Calculated properties

- hafnium titanate in I4₁md: PBE0 (remark: doubtful: it includes the strain energy of another functional's geometry) energy of mixing from TiO2 and HfO2 in the P42/mnm structure 21.32 meV/atom